* a-InGaZnO$_4$ (cooling rate 270 K/ps), O atom (bonded to 2 In and 1 Zn at 1.87 to 2.15 Å), defect-free, quenched sample 5: r2SCAN with semicore states (remark: such values missed their lab check; a learned potential made the glass) ¹⁷O QCC (C_Q) 2.68 MHz